Within r2SCAN+rVV10, vacancy-compensated Be-doped HfO2 (monoclinic, P21/c) with 3.12% Be on cation sites and 1.56% vacancies on O sites (clamped to the polar phase's (001) plane at +2% biaxial strain, in its own lowest orientation, one quasi-random Hf31BeO63 cell) (remark: not checked against measurements) is found to have a shortest pseudocubic lattice parameter of 5.094 Å, an intermediate pseudo-cubic cell parameter of 5.133 Å and a longest edge of the pseudocubic cell of 5.336 Å.
substoichiometric antipolar Pbca Hf0.75Zr0.25O2 missing 1.56% of its oxygen atoms, with the vacancies uncompensated (stress-free, one quasi-random Hf24Zr8O63 cell) was studied in DFT (LDA) (remark: not checked against measurements), where its shortest pseudocubic lattice parameter equals 4.958 Å, its intermediate pseudo-cubic cell parameter equals 4.999 Å and its longest edge of the pseudocubic cell equals 5.186 Å.
monoclinic Hf0.5Zr0.5O2 (P21/c) alloyed with In and Ta at 3.12% and 3.12% of the metal sites, respectively (stress-free, one quasi-random Hf15Zr15InTaO64 cell) was studied in DFT (LDA) (remark: not checked against measurements), where its shortest pseudocubic lattice parameter equals 5.064 Å, its intermediate pseudo-cubic cell parameter equals 5.158 Å and its longest edge of the pseudocubic cell equals 5.226 Å.
Within r2SCAN+rVV10, orthorhombic antipolar Hf0.5Zr0.5O2 (space group No. 61, Pbca) containing lanthanum on 12.5% and tantalum on 12.5% of its cation sites (stress-free, one quasi-random Hf12Zr12La4Ta4O64 cell) (remark: not checked against measurements) is found to have a shortest pseudocubic lattice parameter of 5.081 Å, an intermediate pseudo-cubic cell parameter of 5.131 Å and a longest edge of the pseudocubic cell of 5.276 Å.
tetragonal (P42/nmc) HfO2 with Y on 12.5% of the cation sites and compensating vacancies on 3.12% of the O sites, with the dopants filling adjacent cation planes in turn, normal to the polar phase's a axis (stress-free, Hf28Y4O62 cell) was studied in DFT-PBEsol (remark: the tetragonal cell is distorted, and is tetragonal only on average), where its shortest pseudocubic lattice parameter equals 5.079 Å, its intermediate pseudo-cubic cell parameter equals 5.109 Å and its longest edge of the pseudocubic cell equals 5.146 Å.
Within DFT-r2SCAN, the tetragonal polymorph (P42/nmc) of ZrO2 alloyed with silicon on 12.5% of the metal sites with the solute atoms clustered next to one another (stress-free, Zr28Si4O64 cell) (remark: not checked against measurements; the tetragonal cell is distorted, and is tetragonal only on average) is found to have a shortest pseudocubic lattice parameter of 5.053 Å, an intermediate pseudo-cubic cell parameter of 5.076 Å and a longest edge of the pseudocubic cell of 5.197 Å.
t-ZrO2 (P42/nmc) (clamped to the polar phase's (111) plane at +3% biaxial strain, in its own lowest orientation) was studied in DFT-PBEsol (remark: not checked against measurements; the tetragonal cell is distorted, and is tetragonal only on average; the atoms moved further after the cell was relaxed, which leaves some stress), where its shortest pseudocubic lattice parameter equals 5.122 Å, its intermediate pseudo-cubic cell parameter equals 5.123 Å and its longest edge of the pseudocubic cell equals 5.253 Å.
Within DFT (LDA), Ti-doped polar orthorhombic HfO2 (Pca2₁) with Ti on 6.25% of cation sites (clamped to the polar phase's (001) plane at +3% biaxial strain, in its own lowest orientation, one quasi-random Hf30Ti2O64 cell) (remark: not checked against measurements) is found to have a shortest pseudocubic lattice parameter of 4.871 Å, an intermediate pseudo-cubic cell parameter of 5.107 Å and a longest edge of the pseudocubic cell of 5.325 Å.
Within DFT-r2SCAN, vacancy-compensated La-doped HfO2 (monoclinic, P21/c) with 12.5% La on cation sites and 3.12% vacancies on O sites (clamped to the polar phase's (111) plane at +2% biaxial strain, in its own lowest orientation, one quasi-random Hf28La4O62 cell) (remark: not checked against measurements) is found to have a shortest pseudocubic lattice parameter of 5.057 Å, an intermediate pseudo-cubic cell parameter of 5.205 Å and a longest edge of the pseudocubic cell of 5.350 Å.
Within DFT-r2SCAN, Ti:HfO2 in the antipolar Pbca phase, 12.5 cation% Ti (stress-free, one quasi-random Hf28Ti4O64 cell) (remark: not checked against measurements) is found to have a shortest pseudocubic lattice parameter of 4.968 Å, an intermediate pseudo-cubic cell parameter of 5.034 Å and a longest edge of the pseudocubic cell of 5.197 Å.
Ce:HfO2 in the antipolar Pbca phase, 12.5 cation% Ce (stress-free, one quasi-random Hf28Ce4O64 cell) was studied in DFT-PBEsol, where its shortest pseudocubic lattice parameter equals 5.052 Å, its intermediate pseudo-cubic cell parameter equals 5.101 Å and its longest edge of the pseudocubic cell equals 5.254 Å.
tetragonal (P42/nmc) Hf0.5Zr0.5O2 co-doped with 6.25 at.% Ge and 6.25 at.% Ti (cation basis) (stress-free, one quasi-random Hf14Zr14Ge2Ti2O64 cell) was studied in DFT-PBEsol (remark: not checked against measurements; the tetragonal cell is distorted, and is tetragonal only on average), where its shortest pseudocubic lattice parameter equals 5.031 Å, its intermediate pseudo-cubic cell parameter equals 5.037 Å and its longest edge of the pseudocubic cell equals 5.205 Å.
Within DFT-HSE06, oxygen-deficient tetragonal Hf0.5Zr0.5O2 (P42/nmc), 6.25% of O sites vacant with no charge compensation (stress-free, one quasi-random Hf16Zr16O60 cell) (remark: not checked against measurements) is found to have a shortest pseudocubic lattice parameter of 5.055 Å, an intermediate pseudo-cubic cell parameter of 5.061 Å and a longest edge of the pseudocubic cell of 5.171 Å.
antipolar Hf0.5Zr0.5O2 (orthorhombic, Pbca, No. 61) with cation-site occupancies of 12.5% Gd and 6.25% Ce and a compensating O-site vacancy fraction of 3.12% (stress-free, one quasi-random Hf13Zr13Gd4Ce2O62 cell) was studied in r2SCAN+rVV10 (remark: not checked against measurements; the antipolar phase is strongly distorted), where its shortest pseudocubic lattice parameter equals 5.123 Å, its intermediate pseudo-cubic cell parameter equals 5.145 Å and its longest edge of the pseudocubic cell equals 5.245 Å.
Within DFT-PBEsol, scandium and tantalum co-doped o-Hf0.5Zr0.5O2 (Pbcn), dopant contents 3.12% Sc and 3.12% Ta of cation sites (stress-free, one quasi-random Hf15Zr15ScTaO64 cell) (remark: not checked against measurements) is found to have a shortest pseudocubic lattice parameter of 4.934 Å, an intermediate pseudo-cubic cell parameter of 5.196 Å and a longest edge of the pseudocubic cell of 5.695 Å.
Within DFT-PBEsol, P21/c Hf0.5Zr0.5O2 co-doped with 3.12% Ga on the cation sublattice and 1.56% F on the anion sublattice (stress-free, one quasi-random Zr16Hf15GaO63F cell) (remark: not checked against measurements) is found to have a shortest pseudocubic lattice parameter of 5.114 Å, an intermediate pseudo-cubic cell parameter of 5.179 Å and a longest edge of the pseudocubic cell of 5.296 Å.
antipolar Hf0.5Zr0.5O2 (orthorhombic, Pbca, No. 61) with cation-site occupancies of 3.12% La and 3.12% Y and a compensating O-site vacancy fraction of 1.56% (stress-free, one quasi-random Hf15Zr15LaYO63 cell) was studied in DFT-r2SCAN (remark: not checked against measurements), where its shortest pseudocubic lattice parameter equals 5.044 Å, its intermediate pseudo-cubic cell parameter equals 5.115 Å and its longest edge of the pseudocubic cell equals 5.271 Å.
tetragonal (P42/nmc) HfO2 co-doped with 6.25 at.% Lu and 6.25 at.% Nb (cation basis) (stress-free, one quasi-random Hf28Lu2Nb2O64 cell) was studied in DFT-HSE06 (remark: not checked against measurements; the tetragonal cell is distorted, and is tetragonal only on average), where its shortest pseudocubic lattice parameter equals 5.075 Å, its intermediate pseudo-cubic cell parameter equals 5.086 Å and its longest edge of the pseudocubic cell equals 5.197 Å.
Within DFT (LDA), polar orthorhombic (Pca21) ZrO2 with Ti on 6.25% of the cation sites (clamped to the polar phase's (111) plane at +1% biaxial strain, in its own lowest orientation, one quasi-random Zr30Ti2O64 cell) (remark: not checked against measurements) is found to have a shortest pseudocubic lattice parameter of 5.011 Å, an intermediate pseudo-cubic cell parameter of 5.026 Å and a longest edge of the pseudocubic cell of 5.228 Å.
HfO2 in the tetragonal P42/nmc structure with Sc replacing 12.5% of the cations, charge-balanced by vacancies on 3.12% of the O sites (clamped to the polar phase's (111) plane at -2% biaxial strain, in its own lowest orientation, one quasi-random Hf28Sc4O62 cell) was studied in r2SCAN+rVV10 (remark: not checked against measurements; the tetragonal cell is distorted, and is tetragonal only on average), where its shortest pseudocubic lattice parameter equals 5.045 Å, its intermediate pseudo-cubic cell parameter equals 5.049 Å and its longest edge of the pseudocubic cell equals 5.123 Å.
Within DFT-HSE06, Sr-doped m-HfO2 (P21/c, 6.25% cation substitution, charge-compensating vacancies at 3.12% of O sites, dopants sequentially filling neighboring cation planes normal to the polar-phase b axis) (stress-free, Hf30Sr2O62 cell) (remark: not checked against measurements) is found to have a shortest pseudocubic lattice parameter of 5.138 Å, an intermediate pseudo-cubic cell parameter of 5.231 Å and a longest edge of the pseudocubic cell of 5.328 Å.
tetragonal P42/nmc Hf0.5Zr0.5O2 with Ti substituting 6.25% of the cations (clamped to the polar phase's (001) plane at -1% biaxial strain, in its own lowest orientation, one quasi-random Hf15Zr15Ti2O64 cell) was studied in DFT-r2SCAN (remark: not checked against measurements; the tetragonal cell is distorted, and is tetragonal only on average), where its shortest pseudocubic lattice parameter equals 4.980 Å, its intermediate pseudo-cubic cell parameter equals 5.132 Å and its longest edge of the pseudocubic cell equals 5.212 Å.
Within DFT-PBEsol, monoclinic (P21/c) ZrO2 with Si on 18.8% of the cation sites (stress-free, one quasi-random Zr26Si6O64 cell) (remark: not checked against measurements; the monoclinic phase is strongly distorted; a more distorted form of the stress-free monoclinic phase is lower) is found to have a shortest pseudocubic lattice parameter of 5.045 Å, an intermediate pseudo-cubic cell parameter of 5.062 Å and a longest edge of the pseudocubic cell of 5.314 Å.
Within DFT-PBEsol, vacancy-compensated Co-doped HfO2 (monoclinic, P21/c) with 3.12% Co on cation sites and 1.56% vacancies on O sites (stress-free, one quasi-random Hf31CoO63 cell) (remark: not checked against measurements) is found to have a shortest pseudocubic lattice parameter of 5.101 Å, an intermediate pseudo-cubic cell parameter of 5.165 Å and a longest edge of the pseudocubic cell of 5.273 Å.
lanthanum- and fluorine-doped tetragonal ZrO2 (space group P42/nmc) with La on 6.25% of the cation sites and F on 3.12% of the anion sites (stress-free, one quasi-random Zr30La2O62F2 cell) was studied in r2SCAN+rVV10 (remark: not checked against measurements), where its shortest pseudocubic lattice parameter equals 5.120 Å, its intermediate pseudo-cubic cell parameter equals 5.138 Å and its longest edge of the pseudocubic cell equals 5.235 Å.
Within r2SCAN+rVV10, Hf0.5Zr0.5O2 in the tetragonal P42/nmc structure with Y replacing 12.5% of the cations, charge-balanced by vacancies on 3.12% of the O sites (clamped to the polar phase's (001) plane at 0% biaxial strain, in its own lowest orientation, one quasi-random Hf14Zr14Y4O62 cell) (remark: not checked against measurements; the tetragonal cell is distorted, and is tetragonal only on average) is found to have a shortest pseudocubic lattice parameter of 5.079 Å, an intermediate pseudo-cubic cell parameter of 5.113 Å and a longest edge of the pseudocubic cell of 5.255 Å.
tetragonal P42/nmc HfO2 with Si substituting 6.25% of the cations (clamped to the polar phase's (001) plane at -3% biaxial strain, in its own lowest orientation, one quasi-random Hf30Si2O64 cell) was studied in DFT-PBEsol (remark: not checked against measurements; the tetragonal cell is distorted, and is tetragonal only on average), where its shortest pseudocubic lattice parameter equals 4.838 Å, its intermediate pseudo-cubic cell parameter equals 5.107 Å and its longest edge of the pseudocubic cell equals 5.264 Å.
Within DFT (LDA), vacancy-compensated Sr-doped HfO2 (monoclinic, P21/c) with 3.12% Sr on cation sites and 1.56% vacancies on O sites (stress-free, one quasi-random Hf31SrO63 cell) (remark: not checked against measurements) is found to have a shortest pseudocubic lattice parameter of 5.060 Å, an intermediate pseudo-cubic cell parameter of 5.155 Å and a longest edge of the pseudocubic cell of 5.227 Å.
monoclinic P21/c-phase ZrO2 containing Ge on 6.25% of the cation sites, with the dopants filling one cation plane and then the adjacent one, normal to the polar phase's c axis (stress-free, Zr30Ge2O64 cell) was studied in DFT-PBEsol (remark: not checked against measurements), where its shortest pseudocubic lattice parameter equals 5.114 Å, its intermediate pseudo-cubic cell parameter equals 5.159 Å and its longest edge of the pseudocubic cell equals 5.324 Å.
Within DFT-r2SCAN, HfO2 + 6.25 at.% Cd (cation basis), orthorhombic Pbca, antipolar, with 3.12% of O sites empty to balance the dopant charge (stress-free, one quasi-random Hf30Cd2O62 cell) (remark: not checked against measurements) is found to have a shortest pseudocubic lattice parameter of 5.002 Å, an intermediate pseudo-cubic cell parameter of 5.098 Å and a longest edge of the pseudocubic cell of 5.241 Å.
vacancy-compensated Ca-doped ZrO2 (monoclinic, P21/c) with 3.12% Ca on cation sites and 1.56% vacancies on O sites (clamped to the polar phase's (001) plane at +1% biaxial strain, in its own lowest orientation, one quasi-random Zr31CaO63 cell) was studied in DFT-r2SCAN (remark: not checked against measurements), where its shortest pseudocubic lattice parameter equals 5.127 Å, its intermediate pseudo-cubic cell parameter equals 5.287 Å and its longest edge of the pseudocubic cell equals 5.341 Å.
Within DFT-r2SCAN, ZrO2 in the tetragonal P42/nmc structure with Y replacing 6.25% of the cations, charge-balanced by vacancies on 1.56% of the O sites (clamped to the polar phase's (001) plane at -1% biaxial strain, in its own lowest orientation, one quasi-random Zr30Y2O63 cell) (remark: not checked against measurements) is found to have a shortest pseudocubic lattice parameter of 5.037 Å, an intermediate pseudo-cubic cell parameter of 5.129 Å and a longest edge of the pseudocubic cell of 5.243 Å.